Calculated properties

With HSE06 on r2SCAN geometries, we obtain for an O atom (bonded to 3 In and 2 Zn at 2.09 to 2.44 Å) in a-InGaZnO (In:Ga:Zn = 2:1:3) (quenched, defect-free, sample ID 1) (remark: such values missed their lab check; a learned potential made the glass; the sign means little, as η is near 1) a quadrupole coupling C_Q of ¹⁷O of -0.89 MHz.

With r2SCAN with semicore states, we obtain for an O atom (bonded to 4 In at 2.10 to 2.26 Å) (the lower in coupling of 2 such) in a-InGaZnO (In:Ga:Zn = 10:1:1) (quenched, defect-free, sample ID 3) (remark: such values missed their lab check; a learned potential made the glass) a quadrupole coupling C_Q of ¹⁷O of -1.81 MHz.

With HSE06 on r2SCAN geometries, we obtain for an O atom (neighbours Ga at 1.88 Å (which has 4 O), Zn at 1.91 Å (5 O), In at 2.06 Å (5 O); 2.45 Å from the defect) at an O vacancy holding one H (charge -1; as H on metal; the missing O was bonded to 1 In, 1 Ga and 2 Zn; nearest metals Zn at 1.9 Å, Ga at 1.9 Å, In at 2.3 Å, Zn at 2.4 Å and Ga at 3.5 Å) in amorphous InGaZnO4 of low density (5.53 g/cm³) (remark: such values missed their lab check; a learned potential made the glass; it may ionize in a larger cell; metals trap two of the electrons, and in HSE06 such forms are almost never as stable as charge +1) a quadrupole coupling C_Q of ¹⁷O of 6.22 MHz and a field-gradient asymmetry η of 0.20.

Calculations on an O atom (bonded to 1 In and 3 Zn; 2.46 Å from the defect) at an O vacancy holding two H (charge +2; as one H on metal and a hydroxyl; the missing O was bonded to 1 In, 2 Ga and 1 Zn; nearest metals Ga at 1.7 Å, Ga at 2.2 Å, In at 2.4 Å, Zn at 2.5 Å and Zn at 3.6 Å) in a-InGaZnO (In:Ga:Zn = 1:2:1) with HSE06 on r2SCAN geometries (remark: such values missed their lab check; a learned potential made the glass) yield a quadrupole coupling C_Q of ¹⁷O of 1.51 MHz.

With r²SCAN, we obtain for an O atom (bonded to 3 In and 1 Ga; to 3 In without the defect; 3.60 Å from the defect) at an O vacancy (charge 0; the missing O was bonded to 1 In and 2 Ga; nearest metals Ga at 1.6 Å, In at 2.2 Å, Ga at 3.1 Å, Ga at 3.7 Å and In at 3.8 Å) in amorphous ternary oxide containing indium and gallium in a mole ratio of 1 to 1 (remark: such values missed their lab check; a learned potential made the glass) a quadrupole coupling C_Q of ¹⁷O of -4.12 MHz and a field-gradient asymmetry η of 0.45.

Calculations on an O atom (of a hydroxyl; neighbours Zn at 2.00 Å (which has 4 O), Zn at 2.03 Å (4 O), Zn at 2.08 Å (6 O); H at 1.002 Å; 1.0 Å from the defect) at interstitial H (charge +1; as a hydroxyl; nearest metals Zn at 2.4 Å, Zn at 2.4 Å, Zn at 2.5 Å, Zn at 2.7 Å and Zn at 2.8 Å) in a-InGaZnO (In:Ga:Zn = 1:1:4) with HSE06 on r2SCAN geometries (remark: such values missed their lab check; a learned potential made the glass) yield a quadrupole coupling C_Q of ¹⁷O of -4.59 MHz and a field-gradient asymmetry η of 0.35.

Calculations on an O atom (bonded to 1 In and 3 Zn; 3.81 Å from the defect) at an O vacancy (charge 0; the missing O was bonded to 1 In, 1 Ga and 2 Zn; nearest metals Ga at 1.7 Å, Zn at 1.8 Å, Zn at 1.9 Å, In at 2.6 Å and Ga at 3.3 Å) in a-InGaZnO (In:Ga:Zn = 3:1:2) with LAK on r2SCAN geometries (remark: such values missed their lab check; a learned potential made the glass) yield a quadrupole coupling C_Q of ¹⁷O of 1.87 MHz.

Calculations on an O atom (bonded to 2 In, 1 Ga and 1 Zn at 1.87 to 2.35 Å) in a-InGaZnO (In:Ga:Zn = 3:1:1) (quenched, defect-free, sample ID 2) with LAK on r2SCAN geometries (remark: such values missed their lab check; a learned potential made the glass) yield a quadrupole coupling C_Q of ¹⁷O of 2.55 MHz.

Calculations on an O atom (bonded to 3 In and 1 Zn; 3.86 Å from the defect) at an O vacancy holding one H (charge -1; as H on metal; the missing O was bonded to 3 In and 1 Zn; nearest metals Zn at 1.8 Å, In at 1.8 Å, In at 2.2 Å, Zn at 2.9 Å and In at 3.2 Å) in amorphous In-Zn oxide (In:Zn = 2:1) with r²SCAN (remark: such values missed their lab check; a learned potential made the glass; it may ionize in a larger cell; metals trap two of the electrons, and in HSE06 such forms are almost never as stable as charge +1) yield a quadrupole coupling C_Q of ¹⁷O of -1.16 MHz and a field-gradient asymmetry η of 0.44.

Calculations on an O atom (bonded to 3 In and 1 Zn; 3.74 Å from the defect) at interstitial H (charge -1; as a hydroxyl; nearest metals In at 2.4 Å, Zn at 2.6 Å, In at 2.8 Å, In at 2.8 Å and In at 3.1 Å) in amorphous In-Ga-Zn oxide (In:Ga:Zn = 4:1:1) with r²SCAN (remark: such values missed their lab check; a learned potential made the glass; metals trap two of the electrons, and in HSE06 such forms are almost never as stable as charge +1; includes a lasting rearrangement of the glass) yield a quadrupole coupling C_Q of ¹⁷O of 2.16 MHz and a field-gradient asymmetry η of 0.88.

Calculations on an O atom (bonded to 2 In and 1 Ga; 3.18 Å from the defect) at an O vacancy holding one H (charge +1; as H on metal; the missing O was bonded to 2 In and 1 Ga; nearest metals In at 2.0 Å, In at 2.1 Å, Ga at 2.8 Å, In at 3.1 Å and Ga at 3.2 Å) in amorphous ternary oxide containing indium and gallium in a mole ratio of 2 to 1 with r²SCAN (remark: such values missed their lab check; a learned potential made the glass; includes a lasting rearrangement of the glass) yield a quadrupole coupling C_Q of ¹⁷O of 3.70 MHz and a field-gradient asymmetry η of 0.36.

With LAK on r2SCAN geometries, we obtain for an O atom (bonded to 3 In and 1 Zn; 2.70 Å from the defect) at an O vacancy holding one H (charge -1; as H on metal; the missing O was bonded to 2 In and 2 Zn; nearest metals In at 1.6 Å, In at 1.9 Å, In at 2.5 Å, Zn at 2.5 Å and Zn at 2.8 Å) in a-InGaZnO (In:Ga:Zn = 5:1:6) (remark: such values missed their lab check; a learned potential made the glass; it may ionize in a larger cell; metals trap two of the electrons, and in HSE06 such forms are almost never as stable as charge +1; includes a lasting rearrangement of the glass) a quadrupole coupling C_Q of ¹⁷O of 3.02 MHz.

Calculations on an O atom (bonded to 3 In; 3.85 Å from the defect) at interstitial H (charge +1; as a hydroxyl; nearest metals In at 2.5 Å, In at 2.6 Å, In at 2.7 Å, In at 2.8 Å and In at 3.0 Å) in amorphous-phase In₂O₃ with LAK on r2SCAN geometries (remark: such values missed their lab check; a learned potential made the glass; the sign means little, as η is near 1) yield a quadrupole coupling C_Q of ¹⁷O of 3.74 MHz.

With LAK on r2SCAN geometries, we obtain for an O atom (bonded to 2 Ga and 1 Zn; 3.96 Å from the defect) at an O vacancy (charge +2; the missing O was bonded to 4 In; nearest metals In at 2.1 Å, In at 2.2 Å, In at 2.6 Å, In at 2.9 Å and In at 3.5 Å) in a-InGaZnO (In:Ga:Zn = 2:1:1) (remark: such values missed their lab check; a learned potential made the glass) a quadrupole coupling C_Q of ¹⁷O of 3.55 MHz.

With r²SCAN, we obtain for an O atom (bonded to 3 In and 1 Zn at 1.99 to 2.38 Å) in amorphous ternary oxide containing indium and zinc in a mole ratio of 1 to 3 (quenched, defect-free, sample ID 2) (remark: such values missed their lab check; a learned potential made the glass) a quadrupole coupling C_Q of ¹⁷O of 1.55 MHz and a field-gradient asymmetry η of 0.85.

Calculations on an O atom (bonded to 2 Ga and 1 Zn; 3.20 Å from the defect) at an O vacancy holding two H (charge +2; as one H on metal and a hydroxyl; the missing O was bonded to 3 Ga; nearest metals Ga at 1.6 Å, Ga at 2.0 Å, Ga at 2.7 Å, Ga at 3.4 Å and Ga at 3.4 Å) in amorphous Ga-Zn oxide (Ga:Zn = 2:1) with HSE06 on r2SCAN geometries (remark: such values missed their lab check; a learned potential made the glass; includes a lasting rearrangement of the glass) yield a quadrupole coupling C_Q of ¹⁷O of 5.92 MHz.

With r²SCAN, we obtain for an O atom (bonded to 1 In, 1 Ga and 1 Zn at 1.88 to 2.06 Å) in a-InGaZnO (In:Ga:Zn = 1:1:2) (quenched, defect-free, sample ID 5) (remark: such values missed their lab check; a learned potential made the glass) a quadrupole coupling C_Q of ¹⁷O of 5.41 MHz and a field-gradient asymmetry η of 0.59.

With r²SCAN, we obtain for an O atom (bonded to 1 In and 2 Ga; 3.87 Å from the defect) at interstitial H (charge -1; as H on metal; nearest metals Ga at 1.7 Å, Zn at 1.8 Å, Zn at 2.7 Å, Ga at 3.0 Å and Ga at 3.1 Å) in a-InGaZnO (In:Ga:Zn = 2:2:1) (remark: such values missed their lab check; a learned potential made the glass; usually not the lowest form at this charge) a quadrupole coupling C_Q of ¹⁷O of 5.87 MHz and a field-gradient asymmetry η of 0.15.

With r2SCAN with semicore states, we obtain for an O atom (bonded to 1 In and 2 Ga at 1.96 to 2.22 Å) in a-InGaZnO (In:Ga:Zn = 1:4:1) (quenched, defect-free, sample ID 1) (remark: such values missed their lab check; a learned potential made the glass) a quadrupole coupling C_Q of ¹⁷O of 4.23 MHz.

With HSE06 on r2SCAN geometries, we obtain for an O atom (bonded to 3 In and 1 Zn; 2.80 Å from the defect) at interstitial H (charge +1; as a hydroxyl; nearest metals In at 2.5 Å, In at 2.6 Å, In at 2.7 Å, In at 2.7 Å and In at 3.0 Å) in amorphous In-Ga-Zn oxide (In:Ga:Zn = 5:1:3) (remark: such values missed their lab check; a learned potential made the glass) a quadrupole coupling C_Q of ¹⁷O of 3.96 MHz.

With r²SCAN, we obtain for an O atom (bonded to 3 Zn; 2.79 Å from the defect) at an O vacancy holding one H (charge +1; as H on metal; the missing O was bonded to 1 Ga and 3 Zn; nearest metals Ga at 1.7 Å, Zn at 2.1 Å, Zn at 2.4 Å, Zn at 2.8 Å and Zn at 3.3 Å) in amorphous In-Ga-Zn oxide (In:Ga:Zn = 1:3:6) (remark: such values missed their lab check; a learned potential made the glass) a quadrupole coupling C_Q of ¹⁷O of 4.42 MHz and a field-gradient asymmetry η of 0.55.

Calculations on an O atom (bonded to 2 In and 1 Zn; 3.93 Å from the defect) at interstitial H (charge -1; as a hydroxyl; nearest metals Zn at 2.4 Å, In at 2.5 Å, Zn at 2.7 Å, Zn at 2.7 Å and In at 2.9 Å) in amorphous In-Ga-Zn oxide (In:Ga:Zn = 2:1:2) with LAK on r2SCAN geometries (remark: such values missed their lab check; a learned potential made the glass; metals trap two of the electrons, and in HSE06 such forms are almost never as stable as charge +1; includes a lasting rearrangement of the glass) yield a quadrupole coupling C_Q of ¹⁷O of 5.86 MHz.

With r²SCAN, we obtain for an O atom (bonded to 2 In and 1 Ga; 2.79 Å from the defect) at an O vacancy holding two H (charge 0; as two H on metals; the missing O was bonded to 1 In and 2 Ga; nearest metals Ga at 1.8 Å, In at 2.2 Å, Ga at 2.5 Å, Ga at 2.9 Å and Ga at 3.5 Å) in amorphous ternary oxide containing indium and gallium in a mole ratio of 3 to 1 (remark: such values missed their lab check; a learned potential made the glass) a quadrupole coupling C_Q of ¹⁷O of 2.74 MHz and a field-gradient asymmetry η of 0.27.

With r2SCAN with semicore states, we obtain for an O atom (bonded to 3 Ga at 1.82 to 1.92 Å) in amorphous ternary oxide containing gallium and zinc in a mole ratio of 5 to 1 (quenched, defect-free, sample ID 2) (remark: such values missed their lab check; a learned potential made the glass) a quadrupole coupling C_Q of ¹⁷O of 4.41 MHz.

With LAK on r2SCAN geometries, we obtain for an O atom (bonded to 2 In and 2 Ga; 2.82 Å from the defect) at an O vacancy holding one H (charge -1; as H on metal; the missing O was bonded to 3 In and 1 Zn; nearest metals In at 2.2 Å, In at 2.2 Å, Zn at 2.3 Å, In at 2.3 Å and Ga at 3.2 Å) in a-InGaZnO (In:Ga:Zn = 4:2:3) (remark: such values missed their lab check; a learned potential made the glass; it may ionize in a larger cell; metals trap two of the electrons, and in HSE06 such forms are almost never as stable as charge +1) a quadrupole coupling C_Q of ¹⁷O of 1.42 MHz.

With HSE06 on r2SCAN geometries, we obtain for an O atom (bonded to 1 In and 2 Ga; 3.20 Å from the defect) at interstitial H (charge -1; as a hydroxyl; nearest metals Ga at 2.4 Å, Ga at 2.5 Å, Ga at 2.5 Å, Ga at 2.7 Å and In at 3.3 Å) in amorphous In-Ga-Zn oxide (In:Ga:Zn = 1:3:2) (remark: such values missed their lab check; a learned potential made the glass; it may ionize in a larger cell; metals trap two of the electrons, and in HSE06 such forms are almost never as stable as charge +1) a quadrupole coupling C_Q of ¹⁷O of 6.09 MHz.

Calculations on an O atom (bonded to 1 In, 2 Ga and 1 Zn at 1.92 to 2.37 Å) in amorphous In-Ga-Zn oxide (In:Ga:Zn = 3:2:1) (defect-free, quenched sample 1) with r2SCAN with semicore states (remark: such values missed their lab check; a learned potential made the glass) yield a quadrupole coupling C_Q of ¹⁷O of 2.88 MHz.

Calculations on an O atom (bonded to 4 In; 3.03 Å from the defect) at an O vacancy holding one H (charge +1; as H on metal; the missing O was bonded to 3 In; nearest metals In at 2.1 Å, In at 2.3 Å, In at 2.5 Å, In at 3.1 Å and In at 3.2 Å) in amorphous In-Zn oxide (In:Zn = 5:1) with r²SCAN (remark: such values missed their lab check; a learned potential made the glass) yield a quadrupole coupling C_Q of ¹⁷O of 1.94 MHz and a field-gradient asymmetry η of 0.89.

With HSE06 on r2SCAN geometries, we obtain for an O atom (bonded to 2 In and 1 Zn; 3.52 Å from the defect) at interstitial H (charge -1; as a hydroxyl; nearest metals Zn at 2.5 Å, Zn at 2.5 Å, In at 2.5 Å, Zn at 2.6 Å and Zn at 2.8 Å) in amorphous ternary oxide containing indium and zinc in a mole ratio of 1 to 2 (remark: such values missed their lab check; a learned potential made the glass; metals trap two of the electrons, and in HSE06 such forms are almost never as stable as charge +1) a quadrupole coupling C_Q of ¹⁷O of 4.72 MHz.

Calculations on an O atom (bonded to 1 In and 3 Zn; 2.74 Å from the defect) at interstitial H (charge -1; as H on metal; nearest metals Zn at 1.8 Å, In at 1.9 Å, Zn at 2.0 Å, Zn at 3.0 Å and In at 3.1 Å) in amorphous In-Zn oxide (In:Zn = 1:1) with HSE06 on r2SCAN geometries (remark: such values missed their lab check; a learned potential made the glass; it may ionize in a larger cell; usually not the lowest form at this charge; the sign means little, as η is near 1) yield a quadrupole coupling C_Q of ¹⁷O of 2.47 MHz.

Calculations on an O atom (bonded to 1 In and 3 Zn; 3.55 Å from the defect) at an O vacancy holding two H (charge +2; as one H on metal and a hydroxyl; the missing O was bonded to 1 In and 3 Zn; nearest metals Zn at 1.9 Å, Zn at 2.2 Å, In at 2.3 Å, Zn at 2.8 Å and Zn at 3.1 Å) in amorphous ternary oxide containing indium and zinc in a mole ratio of 1 to 5 with HSE06 on r2SCAN geometries (remark: such values missed their lab check; a learned potential made the glass; the sign means little, as η is near 1) yield a quadrupole coupling C_Q of ¹⁷O of 2.83 MHz.